DFT results

[r2SCAN+rVV10 with HSE06 band edges] CrBr3(0001)/WSe2(0001) junction: VBM of CrBr3 relative to WSe2 = -2.18 eV, CBM of CrBr3 relative to WSe2 = -0.592 eV